Calculated properties

Q: What does HISS give for a dangling bond of N3≡Ga• type near the SiO₂ interface with both polar faces of GaN (0.7 Å into the GaN from interface 1, the Ga face, (0001), of GaN against SiO2, total charge 0, reaction: among the atoms of Ga-H + HCl, a step that breaks Ga-H and O-H and forms Ga-Cl and H-H) (remark: one path at one site in one model; not checked against measurements)?
A: The energy of the initial state relative to the neutral passivated site alone and HCl in the gas is -0.33 eV and the energy of the final state relative to the neutral passivated site alone and HCl in the gas is -0.41 eV.

Task: estimate the optB88-vdW//rev-vdW-DF2 result for adsorbed AlCl₃ on NiAl(110) (mixed Al/Ni termination, CH₂CHCH₂ precoverage 3.2 nm⁻²) (slab area 0.94 × 10⁻¹⁴ cm² per cell) (remark: the same calculation in rev-vdW-DF2 missed its lab check on clean surfaces).
Answer: adsorption energy (negative if bound) -1.89 eV and change in adsorption energy from the clean surface (positive if weaker) -0.16 eV

Q: What does r²SCAN on r²SCAN+rVV10 geometries give for γ-InSe (R3m) doped with Si on 6.25% of the In sites (1.1×10²¹ cm⁻³) (bulk layered, fixed cell of the undoped crystal (r2SCAN+rVV10), periodic neutral dopants, upper-half site (along z) with 3 Se and 1 In nearest neighbors, 3m site, SOC excluded) (remark: not checked against measurements; another form is close in energy, and other methods may prefer it)?
A: The Fermi level above the conduction band edge (undoped host with as many electrons in rigid bands) is 0.857 eV and the density of states at the Fermi level (undoped host with as many electrons in rigid bands) is 7.6e+21 per eV per cm³.

Task: estimate the r2SCAN meta-GGA result for interstitial B at the coincidence interface of Si-terminated CoSi2(111) with bcc Ta(110) (one impurity atom per 1.22 nm², near-coincidence match of 5:8 surface cells, in-plane rotation 24.7°, misfit accommodated by straining the tantalum 0.5% and -1.5%) (remark: not checked against measurements; an idealized interface, with no sites tried inside the Ta; it's nearly two separate defects in one place).
Answer: segregation energy from its most stable form, which pushes one Co off its site into an interstice, in bulk CoSi2 (negative if bound) (most stable site) -0.85 eV

Task: estimate the PBEsol on rescaled r²SCAN geometries result for cleavage on the (311) plane of Pt (space group Fm-3m) (cut between atomic planes 1.19 Å apart) (remark: not checked against measurements).
Answer: relaxed work of separation (both faces together, in the 1×1 cell) 4.40 J/m², rigid work of separation (both faces together, unrelaxed) 4.76 J/m² and peak traction (in rigid separation, estimated at r2SCAN's peak opening) 30.4 GPa

Task: estimate the PBE0-D3(BJ)/SMD//B3LYP-D4 result for the reaction of S(O)₂(OH)(OOH) with Ge(GeH₃)₄ in water to give H₂SO₄ and Ge(GeH₃)₃(OGeH₃) (purely implicit solvation in pure water, undissociated molecules at 1 M) (remark: checked against only a few measurements).
Answer: Gibbs energy of reaction at 25 °C -334.4 kJ/mol

Task: estimate the HSE06 hybrid DFT result for the Li–H complex (Li_Ga–Hᵢ) in monoclinic Ga₂O₃ (charge +1, spin 1, on the Ga site with 4 O at a mean 1.84 Å, about Cs symmetry).
Answer: net spin on all the Ga atoms -0.04 electrons, net spin on all the H atoms 0.00 electrons, net spin on all the Li atoms -0.01 electrons and net spin on all the O atoms 2.05 electrons

Task: estimate the r²SCAN+rVV10 result for antipolar orthorhombic Pbca Hf₀.₅Zr₀.₅O₂ with a barium cation fraction of 3.12% and a compensating oxygen-vacancy concentration of 1.56% of O sites (lattice-matched to the polar phase's (001) plane under -3% biaxial strain, own minimum-energy orientation, cation disorder from a single Zr₁₆Hf₁₅BaO₆₃ SQS) (remark: not checked against measurements).
Answer: shortest edge of the pseudocubic cell 4.891 Å, middle edge of the pseudocubic cell 5.114 Å and longest edge of the pseudocubic cell 5.309 Å

Q: What does LAK on r²SCAN geometries give for a Zn atom (bonded to 5 O; 2.50 Å from the defect) at interstitial H (charge +1; as a hydroxyl; nearest metals Zn at 2.2 Å, Zn at 2.3 Å, Zn at 2.5 Å, Zn at 2.7 Å and Zn at 2.7 Å) in amorphous InZnO_x (In/Zn = 1/3) (remark: such values missed their lab check; a learned potential made the glass)?
A: The quadrupole coupling C_Q of ⁶⁷Zn is 21.8 MHz.

Q: What does PBEsol (partly with r²SCAN force constants) + T-matrix and Boltzmann transport give for a Zr-on-Al substitution in AlSb (space group #216) (1×10²⁰ cm⁻³ of defects in the +1 charge state, neglecting phonon-carrier scattering) (remark: the same calculation in r2SCAN missed its lab check on dopants that give free carriers; the defect's scattering is probably a little low)?
A: The lattice thermal conductivity at 300 K (free paths limited by boundaries to 20 nm) is 3.44 W/(m K), the lattice thermal conductivity at 300 K (free paths limited by boundaries to 100 nm) is 6.28 W/(m K) and the lattice thermal conductivity at 300 K (free paths limited by boundaries to 1000 nm) is 10.3 W/(m K).

Q: What does binary-encounter-Bethe (BEB) theory on Hartree-Fock orbitals with an ωB97M-V threshold give for gaseous LaH(NMe2)2 (name: bis(dimethylamido)hydridolanthanum) (remark: not checked against measurements)?
A: The total electron-impact ionization cross section at 8 eV is 0.0855 Å², the total electron-impact ionization cross section at 10 eV is 1.01 Å², the total electron-impact ionization cross section at 12 eV is 2.40 Å², the total electron-impact ionization cross section at 15 eV is 4.70 Å², the total electron-impact ionization cross section at 20 eV is 9.25 Å² and the total electron-impact ionization cross section at 30 eV is 15.6 Å².

Task: estimate the r²SCAN+rVV10 on rev-vdW-DF2 geometries result for an ordered monolayer of the carboxylic acid C12H25NO2 (R-COOH → RCOO* + H*, R = 11-aminoundecyl, H* on a surface anion) on clean AlN(101̄0) (surface density 4.32 molecules per nm², 2 in each cell) (remark: not checked against measurements).
Answer: reaction energy per molecule (from the uncoated surface and the gas, negative if favourable) -5.11 eV

Task: estimate the HSE06 hybrid DFT result for a Co-on-In substitution in bixbyite In₂O₃ (charge -1, spin 3/2, on the In site with 6 O at a mean 2.19 Å, about C2 symmetry, nucleus: Co with 6 O at 2.09 to 2.24 Å, part of the defect and with the most spin) (remark: transition-metal guests' couplings missed their lab check; the orbital term is left out, and may be large).
Answer: isotropic ⁵⁹Co hyperfine coupling a -164 MHz and axial ⁵⁹Co hyperfine coupling b (A∥ = a + 2b) -8.57 MHz

Q: What does r²SCAN ΔSCF on r²SCAN+rVV10 geometries give for a C atom (bonded to 3 H and O) of intact adsorbed MeOH on hydroxylated monoclinic HfO₂(001) surface (7.6 bridging OH/nm²) (adsorption density 0.95 nm⁻²) (remark: its lab check passed, but had no case like this)?
A: The core-level C 1s binding energy (from the vacuum level of the adsorbate-free surface, calibrated to one measured line) is 292.15 eV.

Q: What does HSE06 hybrid DFT give for a Sb-on-Al substitution in rhombohedral LaAlO₃ (space group #167) (ground-state configuration in each charge state) (remark: rough, as the host's stress is far from linear; it may have changed its form; not checked against measurements)?
A: The change in formation energy at -1% strain under uniaxial stress along [100] (charge 0) is 131 meV and the change in formation energy at +1% strain under uniaxial stress along [100] (charge 0) is -177 meV.

Task: estimate the HSE06 hybrid DFT result for Be on C's site next to Be on C's site in C (space group Fd-3m) (charge 0, spin 1, about C3v symmetry, nucleus: C with 4 C at 1.52 to 1.55 Å, 1.52 Å from the atom with the most spin, mean of 6 alike).
Answer: isotropic ¹³C hyperfine coupling a -2.48 MHz, axial ¹³C hyperfine coupling b (A∥ = a + 2b) 1.68 MHz, net spin on the atom (in its Voronoi cell) 0.018 electrons and net p spin on the atom (in its PAW sphere) 0.010 electrons

Task: estimate the r²SCAN+rVV10//rev-vdW-DF2 result for the reaction Rh(MeCp)(chd)* → Rh(MeCp)* + chd* on Rh(111) precovered with 7.6 CO per nm² (1.57 nm² cell, chd: 1,3-cyclohexadiene) (remark: the same calculation in rev-vdW-DF2 missed its lab check on clean surfaces' barriers; the barrier may be too high, as the path starts above the reactants' lowest state; any barrier to entering the layer is left out; the slab's lower magnetic state isn't used).
Answer: energy of the transition state relative to the gas-phase reactant -1.36 eV

Task: estimate the harmonic transition-state theory on RPBE//rev-vdW-DF2 result for the reaction Ru(dmbd)(CO)3* → Ru(dmbd)(CO)2* + CO* on Ru(10-15) precovered with 11.8 H per nm² (1.69 nm² cell, dmbd: 2,3-dimethylbutadiene) (remark: an adsorbed state may be short-lived; it may split as it lands; may be too fast, as any rise to the separated fragments isn't counted; the reactant is unbound in this method, so this means little).
Answer: log10 of the forward rate constant in s⁻¹ (200 °C) 11.4, log10 of the forward rate constant in s⁻¹ (300 °C) 11.5 and log10 of the forward rate constant in s⁻¹ (400 °C) 11.6

Q: What does RPBE//rev-vdW-DF2 give for Al(CH3)2 adsorbed on Al-terminated RuAl(100) precovered with 1.9 tmm per nm² (1.07 nm² cell, tmm: trimethylenemethane) (remark: the same calculation in rev-vdW-DF2 missed its lab check on clean surfaces)?
A: The formation energy (against Al(s), CH4(g) and H2(g)) is 1.74 eV and the change in adsorption energy from the clean surface (positive if weaker) is 0.29 eV.

Q: What does PW6B95-D3(BJ)//ωB97X-D3(BJ) give for the association complex formed by Ta(CH₃)₃Cl₂ and GeH₄ in the gas phase before they exchange ligands to yield TaH(CH₃)₂Cl₂ and GeH₃CH₃ (total electron spin 0) (remark: not checked against measurements)?
A: The enthalpy at 298 K relative to the separated reactants is -8.9 kJ/mol.

Q: What does r²SCAN-D4/SMD//B3LYP-D4 give for HF-induced splitting of SiF₃-N(CH₃)SiH₃ (SiCN model cluster) at its Si–N bond under aqueous conditions (3 extra explicit H2O, [etchant] = 1 M, associative pathway) (remark: this method missed its lab check; ωB97M-V's Si-N barriers are far below those from measured etch rates)?
A: The Gibbs energy barrier at 25 °C (largest rise from the reactants or any minimum reached first) is 42.9 kJ/mol and the log10 of the Eyring rate per bond in s⁻¹ (25 °C, 1 mol/L of etchant) is 5.3.

Q: What does r2SCAN meta-GGA give for an In atom (bonded to 5 O; to 6 O without the defect; 2.25 Å from the defect) at an O vacancy with one H 2.5 Å away (charge -1; as H on metal; the missing O was bonded to 2 In and 1 Ga; the metals nearest to the vacant site are In at 1.4 Å, Ga at 1.6 Å, In at 2.2 Å, In at 3.2 Å and In at 3.5 Å) in amorphous InGaZnO_x (In/Ga/Zn molar ratio 10/1/1) (remark: such values missed their lab check, which had only other elements; a learned potential made the glass; metals trap two of the electrons, and in HSE06 such forms are almost never as stable as charge +1)?
A: The quadrupole coupling C_Q of ¹¹⁵In is 192 MHz and the field-gradient asymmetry η is 0.87.

Task: estimate the r²SCAN on HSE06 geometries result for the B–Ga complex (B_Si–Ga_Si) in 4H-SiC (4H polytype, charge -1, spin 1/2, on the hexagonal site of Si and the hexagonal site of Si, about C1 symmetry, nucleus: C with 4 Si at 1.88 to 1.89 Å, 2.96 Å from the atom with the most spin).
Answer: net spin on the atom (in its Voronoi cell) 0.059 electrons

Task: estimate the rev-vdW-DF2 result for the band of the Si-H stretch of SiH bonded to three Si (one mode per cell) at the reacting site before the step O-H* + O-HfCl3* → (O)2HfCl2* + HCl (earlier: HfCl4 binds at O-H and loses Cl as HCl) on Si(100)-(2×1), with one OH and one H on each dimer, and every OH on the same side of the row (1.2 nm² cell).
Answer: harmonic wavenumber 2111 cm-1

Task: estimate the r2SCAN meta-GGA result for C_Si–H near the SiO₂-on-Si(001) interface, model 3 (distance from interface 1 into the Si: 3.6 Å) (remark: one site in one model; the same calculation in HSE06 missed its lab check).
Answer: transition level above valence band of Si (0/-1) 0.60 eV

Q: What does r²SCAN-D4//ωB97X-D3(BJ) give for the gas-phase oxidative addition RhCl3 + PH3 → RhH(PH2)Cl3 (remark: the same calculation in ωB97M-V missed its lab check on transition metals' reaction enthalpies; a ground state's spin is unsure; a species has a lower, rearranged form; the bond is only partly broken in the product)?
A: The reaction enthalpy at 298 K is -55.4 kJ/mol.

Q: What does ωB97X-D3(BJ) give for the exchange reaction InH₂Cl(g) + BH₃(g) → InH₃(g) + BH₂Cl(g)?
A: The In-Cl distance (reacting bond in the first reactant) is 2.33 Å, the In-Cl Mayer bond order (reacting bond in the first reactant) is 0.96, the Hirshfeld charge on the In in the first reactant is 0.55 e, the B-H distance (reacting bond in the second reactant) is 1.20 Å, the B-H Mayer bond order (reacting bond in the second reactant) is 0.98 and the Hirshfeld charge on the B in the second reactant is 0.18 e.

Q: What does r²SCAN ΔSCF on r²SCAN+rVV10 geometries give for a C atom (bonded to 3 H and C) of intact adsorbed EtOH on clean amorphous Al₂O₃ surface (adsorption density 0.90 nm⁻²) (remark: not checked against measurements; one small patch, and a learned potential made the glass; at best metastable, as a reacted form is lower)?
A: The core-level C 1s binding-energy shift (relative to C bonded to 3 H and C in gaseous EtOH) is 0.50 eV, the initial-state part of the C 1s shift (relative to C bonded to 3 H and C in gaseous EtOH) is 1.42 eV and the final-state (screening) part of the C 1s shift (relative to C bonded to 3 H and C in gaseous EtOH) is -0.92 eV.

Q: What does HSE06 on r²SCAN+rVV10 geometries give for polar orthorhombic (Pca21) HfO2 with Y on 12.5% of the cation sites and compensating vacancies on 3.12% of the O sites, with the dopants filling adjacent cation planes in turn, normal to the polar phase's c axis (stress-free, Hf28Y4O62 cell, uniform polarization reversal through the tetragonal structure) (remark: a more distorted form of the stress-free polar phase is lower)?
A: The computed band gap (at the transition state) is 5.39 eV.

Q: What does HSE06 hybrid DFT give for Ni on Hf's site in HfSiO4 (space group I41/amd) (charge 0, spin 1, about C1 symmetry, nucleus: O with 1 Si at 1.61 Å, 1 Ni at 2.05 Å and 1 Hf at 2.21 Å, 2.05 Å from the atom with the most spin)?
A: The net p spin on the atom (in its PAW sphere) is 0.025 electrons.

Q: What does r²SCAN+rVV10 on rescaled r²SCAN geometries give for carbon trapped by the molybdenum vacancy in MoP (space group #187) (C with 3 P and 1 Mo neighbors) (remark: not checked against measurements)?
A: The binding energy of interstitial C to the vacancy (positive if they attract, without zero-point energy) is 1.79 eV and the binding energy of interstitial C to the vacancy (positive if they attract, with zero-point energy from r2SCAN) is 1.76 eV.

Q: What does LAK on r²SCAN geometries give for a Ga atom (neighbours O at 1.85, 1.86, 1.89 and 1.93 Å; nearest metal Ga at 2.87 Å; 2.38 Å from the defect) at interstitial H (charge +1; as a hydroxyl; nearest metals Ga at 2.4 Å, Ga at 2.6 Å, In at 2.6 Å, Zn at 2.8 Å and In at 3.3 Å) in amorphous In-Ga-Zn oxide (In:Ga:Zn = 1:4:1) (remark: such values missed their lab check; a learned potential made the glass; includes a lasting rearrangement of the glass; the sign means little, as η is near 1)?
A: The quadrupole coupling C_Q of ⁷¹Ga is 17.8 MHz and the field-gradient asymmetry η is 0.86.